Simulation summary

compound; space group; functional; reflectance (λ = 450 nm) [%]; reflectance (λ = 550 nm) [%]; reflectance (λ = 633 nm) [%]; reflectance (λ = 650 nm) [%]
Ca3 Pd8 Zn1; R3m, no. 160; r2SCAN; 54; 56; 59; 61